At the r2SCAN with semicore states level, a Zn atom (bonded to 5 O at 1.95 to 2.28 Å) in amorphous InGaZnO4 (cooled at 3 K/ps) (defect-free, quenched sample 8) (remark: such values missed their lab check; a learned potential made the glass; the sign means little, as η is near 1) shows a ⁶⁷Zn NMR quadrupolar coupling parameter C_Q of -14.3 MHz.